Simulation summary

fluorinated wurtzite ZnO(10-10) with 11.9 F/nm², ligand transfer F* + SiF2Cl2 → Cl* + SiF3Cl, which hands Cl to a top Zn atom (originally bonded to 4 F and 1 O), periodic surface cell, 1.34 nm² in area; r2SCAN+rVV10 (remark: the surface is metastable, as it has a lower form); Bader charge of the reacting Zn atom at the transition state 1.41 e; Bader charge of the reacting F atom at the transition state -0.87 e; Bader charge of the reacting Si atom at the transition state 3.26 e; Bader charge of the reacting Cl atom at the transition state -0.65 e